According to DFT-HSE06, V_Si near the interface of Hf0.5Zr0.5O2 over SiO2 on Si(001) (site coordinated to 4 Si in the Si layer, 1.7 Å below its upper (001) interface with SiO2 (interface 1)) (remark: one site in one model; the defect moves or rebonds away from this site; this method missed its lab check) has an isotropic 29Si hyperfine parameter at the most spin-polarized atom in charge state +1 of -272.1 MHz.